Q: What does RPBE give for BaLiHTe in P3m1 (compare: mixture)?
A: The RPBE equilibrium volume is 25.13 Å^3/atom and the energy of formation E_f at the RPBE level is -1.054 eV atom⁻¹.